Simulation summary

We ran r2SCAN+rVV10 on Ba(NH3)2Br2 (space group R-3m) and found that its max. phonon frequency is 3494 cm-1, its maximum longitudinal phonon frequency at the Gamma point is 3492 cm-1, its mean vibrational frequency is 1028 cm-1, its Θ_D from the first moment of the phonon DOS is 1971 K, its widest gap in the phonon density of states is 1677 cm-1 and its zero-point energy correction is 191.1 meV per atom.
When CdPtF6 (space group R-3) is calculated with r²SCAN, the root-mean-square displacement of Cd along one axis at 298 K is 0.127 Å, the root-mean-square displacement of Pt along one axis at 298 K is 0.111 Å and the root-mean-square displacement of F along one axis at 298 K is 0.151 Å.
We ran r²SCAN on skutterudite Sn3Ir2Se3 (space group R-3) and found that its tin phonon band centre is 146 cm-1, its iridium phonon band centre is 144 cm-1 and its selenium phonon band centre is 173 cm-1.
When electrons in Ca3Pb (space group Pm-3m) is calculated with r2SCAN with spin–orbit coupling (remark: The undoped crystal's own electrons and holes change the coefficient by 10 μV/K or more up to 10²⁰ per cm³ at 300 K, up to 10²⁰ at 600 K and up to 10²⁰ at 900 K, and the second set's often at heavier doping and lower temperature too. Those values hang on the overlap, and on giving electrons and holes the same relaxation time. r2SCAN can close a real gap. HSE06 gives these bands no gap), the Seebeck coefficient (1e+18 cm⁻³ doping, 900 K) is -35 μV K⁻¹, the Seebeck coefficient (1e+19 cm⁻³ doping, 900 K) is -36 μV K⁻¹, the Seebeck coefficient (1e+20 cm⁻³ doping, 900 K) is -43 μV K⁻¹ and the Seebeck coefficient (1e+21 cm⁻³ doping, 900 K) is -60 μV K⁻¹.
We ran r²SCAN on KAgF4 (space group I4/mcm) and found that its wavenumber of the most intense infrared band is 583 cm-1, its IR intensity of the most intense mode is 305 km/mol, its sum of infrared (IR) band intensities is 821 km/mol and its max. polar LO freq. is 630 cm-1.
When YPS4 (space group I41/acd) (for T = 300 K) is calculated with r²SCAN, the lattice thermal conductivity κ_L of an individual 100 nm crystallite along the a axis is 1.1 W/(m·K), the lattice thermal conductivity along the b axis within a single 100 nm grain is 1.1 W/(m·K) and the lattice contribution to the thermal conductivity along c within one grain of size 100 nm is 1.2 W/(m·K).
When electrons in Zr2TiO6 (space group P42/mnm) is calculated with HSE06 with spin–orbit coupling, the Seebeck coefficient (1e+18 cm⁻³ doping, 600 K) is -818 μV K⁻¹, the Seebeck coefficient (1e+19 cm⁻³ doping, 600 K) is -619 μV K⁻¹, the Seebeck coefficient (1e+20 cm⁻³ doping, 600 K) is -421 μV K⁻¹ and the Seebeck coefficient (1e+21 cm⁻³ doping, 600 K) is -224 μV K⁻¹.
We ran r²SCAN on CoGe2 (space group I4/mcm) (remark: without LO-TO splitting) and found that its highest-frequency Γ mode without LO–TO splitting is 323 cm-1.
We ran r2SCAN with spin–orbit coupling on holes in Ba3P4 (space group Fdd2) (remark: The undoped crystal's own electrons and holes change the coefficient by 10 μV/K or more up to 10¹⁸ per cm³ at 600 K and up to 10¹⁹ at 900 K, and the second set's often at heavier doping and lower temperature too. Those values, of which some even have their sign reversed, hang on the gap, and on giving electrons and holes the same relaxation time. r2SCAN usually makes a gap too narrow. HSE06 gives these bands a gap of 1.09 eV) and found that its Seebeck coefficient (1e+18 cm⁻³ doping, 300 K) is 480 μV K⁻¹, its Seebeck coefficient (1e+19 cm⁻³ doping, 300 K) is 285 μV K⁻¹, its Seebeck coefficient (1e+20 cm⁻³ doping, 300 K) is 119 μV K⁻¹ and its Seebeck coefficient (1e+21 cm⁻³ doping, 300 K) is 68 μV K⁻¹.
We ran HSE06 with spin–orbit coupling on holes in Mg2TiSnO6 (space group R3) and found that its Seebeck coefficient (1e+18 cm⁻³ doping, 300 K) is 799 μV K⁻¹, its Seebeck coefficient (1e+19 cm⁻³ doping, 300 K) is 601 μV K⁻¹, its Seebeck coefficient (1e+20 cm⁻³ doping, 300 K) is 403 μV K⁻¹ and its Seebeck coefficient (1e+21 cm⁻³ doping, 300 K) is 211 μV K⁻¹.
We ran r2SCAN+U on NiPdPt2O6 (space group Cmmm) (remark: has imaginary modes) and found that its softest phonon mode frequency (negative if unstable) is -72 cm-1, its max. phonon frequency is 766 cm-1 and its maximum longitudinal phonon frequency at the Gamma point is 745 cm-1.
When ZrP2S6 (space group Fdd2) is calculated with r2SCAN and r2SCAN+rVV10, the refractive index n_a (E ∥ a) is 2.017, the n_b is 2.202 and the refractive index for light polarized along the c axis is 2.436.
When Mn2ZrGe4O12 (space group P4/nbm) (for T = 300 K) is calculated with r2SCAN+U, the median free path of the heat carriers is 35 nm, the median group velocity of heat-carrying phonons is 3.2 km s⁻¹ and the κ-weighted median phonon relaxation time is 8.6 ps.
When W2MoTe6 (space group P-6m2) is calculated with r2SCAN and r2SCAN+rVV10 (remark: signs depend on the cell's orientation), the electro-optic coefficient r22 is 0.31 pm/V.
We ran r²SCAN on Zn4BeS5 (space group I-4m2) (for T = 300 K) and found that its lattice thermal conductivity κ_L of an individual 100 nm crystallite along the a axis is 8.5 W/(m·K), its lattice thermal conductivity along the b axis within a single 100 nm grain is 8.5 W/(m·K) and its lattice contribution to the thermal conductivity along c within one grain of size 100 nm is 4.1 W/(m·K).
We ran r2SCAN+U+rVV10 and HSE06 on WF5 (space group C2/c) and found that its max. polar LO freq. is 752 cm-1.
We ran HSE06 with spin–orbit coupling on HgGa4As4Se (space group R3m) and found that its σ/τ at zero doping and T = 600 K is 0.00039 ×10¹⁸ per Ω m s and its σ/τ at zero doping and T = 900 K is 0.014 ×10¹⁸ per Ω m s.
We ran r2SCAN+rVV10 on vacancy-ordered double perovskite Cs2TeBr6 (space group Fm-3m) (for T = 300 K) and found that its lattice thermal conductivity is 0.42 W/(m·K), its lattice thermal conductivity without isotope scattering is 0.43 W/(m·K), its lattice thermal conductivity at a crystallite size of 100 nm is 0.39 W/(m·K), its lattice thermal diffusivity is 0.37 mm²/s, its isochoric heat capacity per unit volume is 1.14 MJ/(m³ K) and its C_v-weighted anharmonic phonon linewidth as % of frequency is 6.8.
We ran r²SCAN on Mg2B24C (space group P-4n2) and found that its root-mean-square displacement of Mg along one axis at 0 K is 0.054 Å, its root-mean-square displacement of B along one axis at 0 K is 0.050 Å and its root-mean-square displacement of C along one axis at 0 K is 0.047 Å.
When Cu6GeNbS8 (space group P63mc) (for T = 600 K) is calculated with r²SCAN (remark: metallic, and in good metals electrons carry most of the heat; the lattice part leaves out scattering by electrons, so may be too high), the lattice thermal conductivity κ_L of an individual 100 nm crystallite along the a axis is 1.4 W/(m·K), the lattice thermal conductivity along the b axis within a single 100 nm grain is 1.4 W/(m·K) and the lattice contribution to the thermal conductivity along c within one grain of size 100 nm is 1.3 W/(m·K).
We ran r²SCAN on Sr4SnO6 (space group R-3c) (for T = 600 K) and found that its 50% thermal conductivity accumulation frequency at 100 nm grain size is 69 cm-1 and its 90% thermal conductivity accumulation frequency at 100 nm grain size is 248 cm-1.
We ran r2SCAN with spin–orbit coupling on Cd3ZnO4 (space group P-43m) (remark: The undoped crystal's own electrons and holes change the coefficient by 10 μV/K or more up to 10¹⁹ per cm³ at 300 K, up to 10²⁰ at 600 K and up to 10²⁰ at 900 K, and the second set's often at heavier doping and lower temperature too. Those values, of which some even have their sign reversed, hang on the gap, and on giving electrons and holes the same relaxation time. r2SCAN usually makes a gap too narrow. HSE06 gives these bands a gap of 1.21 eV) and found that its n_i at room temperature is 2.1e+17 cm^-3, its n_i at 600 K is 3.6e+18 cm^-3 and its n_i at 900 K is 1.3e+19 cm^-3.
We ran r2SCAN+U and HSE06 on CuCoP2O7 (space group P1) (remark: signs depend on the cell's orientation) and found that its piezoelectric constant e21 is 0.08 C/m2, its piezoelectric constant e22 is 0.20 C/m2, its piezoelectric constant e23 is -0.08 C/m2, its piezoelectric constant e24 is -0.12 C/m2, its piezoelectric constant e25 is 0.19 C/m2 and its piezoelectric constant e26 is -0.13 C/m2.
We ran r2SCAN+U on CaNi2O4 (space group I41/amd) (remark: has imaginary modes; without LO-TO splitting) and found that its highest-frequency Γ mode without LO–TO splitting is 675 cm-1.